DFT results

compound; space group; case; theory; result
La2NiPdC; P4/mmm; -; r2SCAN; "R at λ = 450 nm 45 %; R at λ = 550 nm 54 %; R at λ = 633 nm 52 %; R at λ = 650 nm 51 %"
BiEuSr₂Na₃P₂; Amm2; Eu-151 Mossbauer data; r2SCAN+rVV10; "Eu isomer shift relative to EuF₃ -11.4 mm/s; quadrupolar coupling constant at the Eu nucleus 18.03 mm/s; Eu-site Vzz 14.3 ×10²¹ V/m²; EFG asymmetry parameter η at the Eu site 0.08"
Li2MgH4; Pbam; -; r2SCAN shifted to the HSE06 gap; "long-wavelength limit of the optical refractive index n∞ 1.81; electronic contribution to the dielectric constant 3.29; refractive index at a wavelength of 589 nm 1.86; optical birefringence (λ → ∞) 0.044; birefringence at a wavelength of 589 nm 0.050; Abbe number (νd) 24"
ordered Cs₀.₅K₀.₅Au₂P; I4̄m2; -; r2SCAN+rVV10 shifted to the HSE06 gap; "long-wavelength limit of the optical refractive index n∞ 3.15; electronic contribution to the dielectric constant 9.92; refractive index at a wavelength of 589 nm 3.45; optical birefringence (λ → ∞) 0.414; birefringence at a wavelength of 589 nm 2.536; direct-transition absorption onset at α = 1 × 10⁴ cm⁻¹ 1.25 eV"
Cd₂PAt; I4̄2d; -; r2SCAN+rVV10; cell volume per atom 32.6 Å³/atom
Mn12O7F17; P1; -; r2SCAN+U; "modulus of rigidity 38.7 GPa; elastic modulus (E) 103 GPa; lateral contraction ratio ν 0.33; volumetric mass density 4.33 g/cc; hydrostatic bulk modulus 100 GPa; universal elastic anisotropy (AU) 0.97"
La₂Ge₂Te; R3̄m; -; r2SCAN+rVV10; "average Bader volume of La 23.9 Å³; average Bader volume of Ge 24.6 Å³; average Bader volume of Te 42.4 Å³"
MoLaO₄Cl; C2/m; -; r2SCAN; "hull distance 21 meV atom⁻¹; atomization energy per atom 5.94 eV atom⁻¹; volumetric mass density 4.05 g/cc"